Calculated properties

formula & symmetry & system & method & remark & result \\
\hline
Y7Cu2Te2 & Imm2, No. 44 & - & r2SCAN+rVV10 & the magnetic order is undecided & magnetic moment 0.00 μB/atom \\
Pd15InB8 & Cm, No. 8 & - & DFT (r2SCAN) & - & magnetic moment 0.00 μB/atom \\
RbCdBi & P4/nmm, No. 129 & - & r2SCAN+rVV10 & - & elongation of the equilibrium shape 1; flatness of the equilibrium shape 2.103; share of the equilibrium shape on its main form of face 48 %; mean surface energy of the equilibrium shape 0.30 J/m²; formation energy of a 5 nm particle -0.326 eV per atom; sphericity of the equilibrium shape 0.83 \\
ScMoO4 & P-1, No. 2 & - & DFT (r2SCAN) & - & density 4.95 g/cm³; energy above competing phases 51 meV/atom; cohesive energy 6.31 eV/atom \\
Ca3NBr3 & P21/m, No. 11 & - & DFT (r2SCAN) & - & magnetic moment 0.00 μB/atom \\
LaGaTe2 & P21/m, No. 11 & - & DFT (r2SCAN) & - & volume 29.9 Å³/atom \\
CsEr2Ag3Te5 & Cmcm, No. 63 & - & r2SCAN+rVV10 & 4f moments left out & magnetic moment 0.00 μB/atom \\
HfGeSe & P4/nmm & - & DFT (PBEsol) & - & magnetic moment 0.00 μB/atom \\
Ti3InO & Cmcm, No. 63 & (011) slab & DFT (r2SCAN) & - & work function 3.80 eV \\
ZrNbSi & Pnma, No. 62 & - & DFT (r2SCAN) & - & mean energy of a set of vacancies 3.31 eV \\
Ni2V4O9 & Cc & - & hybrid DFT (HSE06) & - & calculated band gap 1.91 eV \\
MgRh2Sb & Fm-3m, No. 225 & (110) slab & DFT (r2SCAN) & - & surface energy 0.78 J/m2 \\
Pr3SbO7 & Cmcm & - & hybrid DFT (HSE06) & 4f moments left out & magnetic moment 0.00 μB/atom \\
CdCl2-type NiO2 & - & - & r2SCAN+U & - & volume 10.3 Å³/atom \\
Ta2NbB4 & Immm, No. 71 & - & DFT (r2SCAN) & - & bulk modulus 301 GPa \\
Li2TiN2 & P-3m1, No. 164 & - & DFT (r2SCAN) & - & shear modulus 127 GPa; Young's modulus 291 GPa \\